First-principles data

PET-OMat-S (machine-learned potential) gives a neutral Sn monovacancy (V<sub>Sn</sub>) in intermetallic YNbSn (space group P4/nmm) (pure-element reservoirs, 24-atom supercell) a defect formation enthalpy ΔH<sub>f</sub> of 3.4 eV.
PET-OMAD-S (machine-learned potential) predicts that the (100) face of magnesium ruthenium germanide (MgRu<sub>2</sub>Ge<sub>2</sub>) (space group I4/mmm) (8.4 Å slab) has a surface formation energy of 1.8 J m⁻².